{"formula": "hexagonal AgCu2Al", "sg": "P-6m2", "xc": "TPSS", "calculated bandgap [eV]": 0.00}
{"formula": "tetragonal Mg2TiGa", "sg": "P4/mmm", "xc": "r2SCAN", "calculated bandgap [eV]": 0.00}
{"formula": "monoclinic ZnBi2F8", "sg": "C2/m", "xc": "B1WC", "calculated bandgap [eV]": 6.04}
{"formula": "rhombohedral Te2Se", "sg": "R3m", "xc": "GW (G₀W₀@HSE06)", "calculated bandgap [eV]": 0.79}